First-principles data

We ran DFT-r2SCAN on orthorhombic Cu₂BiYSr₂O₇ [Ima2, no. 46] and found that its incompressibility is 114 GPa.

When FeNiB [Ima2] is calculated with DFT-r2SCAN, the incompressibility is 251 GPa.

We ran DFT-r2SCAN on tetragonal Ru₃V₂Sc [P4/mmm, no. 123] and found that its incompressibility is 213 GPa.

We ran r²SCAN+rVV10 on triclinic C₈H₁₈BBr₂NO₂ [P-1, no. 2] and found that its incompressibility is 10 GPa.

When monoclinic Cs₃PuO₄(OH)₂·H₂O [P2₁/c, no. 14] is calculated with DFT-r2SCAN, the incompressibility is 26 GPa.

We ran r²SCAN+rVV10 on monoclinic Ge₂SbTe₄ [C2/m, no. 12] and found that its incompressibility is 40 GPa.

We ran r²SCAN+U on Sr3MnTi2O9 [P-3m1] and found that its incompressibility is 188 GPa.

We ran DFT-r2SCAN on orthorhombic AlGa₂N₃ [Imm2, no. 44] and found that its incompressibility is 201 GPa.

We ran DFT-r2SCAN on tetragonal ErLiO₂ and found that its incompressibility is 114 GPa.

When ErB2C2 [P4/mbm] is calculated with DFT-r2SCAN, the incompressibility is 192 GPa.

When tetragonal Al₄GaRhSc [P4/mmm, no. 123] is calculated with DFT-r2SCAN, the incompressibility is 109 GPa.

When rhombohedral CaMnB₂O₆ [R-3, no. 148] is calculated with r²SCAN+U, the incompressibility is 137 GPa.

We ran DFT-r2SCAN on Sr2Ni3CuSb4 [P-4m2] and found that its incompressibility is 80 GPa.

We ran DFT-r2SCAN on SrRh2As2 [I4/mmm] and found that its incompressibility is 85 GPa.

We ran r²SCAN+U on orthorhombic V₃SrO₇ [Pnma, no. 62] and found that its incompressibility is 42 GPa.

We ran DFT-r2SCAN on Sr2InAlO5 [Cmc21] and found that its incompressibility is 82 GPa.

We ran r²SCAN+rVV10 on monoclinic CoCaSr [C2/m, no. 12] and found that its incompressibility is 19 GPa.

We ran DFT-r2SCAN on cubic Cu₃Sc₃Sb₄ [I-43d, no. 220] and found that its incompressibility is 87 GPa.

When tetragonal Ni₄LaB₄ [P4₂/n, no. 86] is calculated with DFT-r2SCAN, the incompressibility is 192 GPa.

We ran DFT-r2SCAN on tetragonal CuRh₄Ca₂As₃ [P-4m2, no. 115] and found that its incompressibility is 133 GPa.

We ran r²SCAN+rVV10 on trigonal ordered W₀.₅Mo₀.₅SeS [P3m1, no. 156] and found that its incompressibility is 55 GPa.

When rhombohedral In₂Au₄ScLa [R-3m, no. 166] is calculated with DFT-r2SCAN, the incompressibility is 90 GPa.

When monoclinic FeNiBaF₇ [Cc, no. 9] is calculated with r²SCAN+U, the incompressibility is 66 GPa.

When CaMgAu2Zn2 [P-3m1] is calculated with DFT-r2SCAN, the incompressibility is 69 GPa.